amorphous indium gallium zinc oxide with an atomic ratio of In:Ga:Zn = 2:1:1, In atom (bonded to 4 O; 3.14 Å from the defect) at interstitial H (charge -1; as a hydroxyl; nearest metals Zn at 2.6 Å, In at 2.7 Å, In at 3.0 Å, In at 3.1 Å and In at 3.1 Å) | r²SCAN (remark: not checked against measurements; a learned potential made the glass; metals trap two of the electrons, and in HSE06 such forms are almost never as stable as charge +1; includes a lasting rearrangement of the glass; without the cell's charged background, about 0.2 eV higher per unit of positive charge; with the core hole its sign may differ) | initial-state ΔBE(In 1s) vs. the In mean in the defect-free film: 0.47 eV | defect-induced initial-state shift in the In 1s binding energy of the same atom: 0.02 eV
α-quartz GeO2 (P3121), vacancy of Ge, net spin 1 μB at charge -1 and 0 μB at charge -2, in a metastable form at charge -1 | r²SCAN (remark: one charge is never the lowest (negative U)) | mass-weighted displacement ΔQ between charge states -1 and -2: 7.41 amu^½ Å | maximum atomic displacement between charge states -1 and -2: 1.01 Å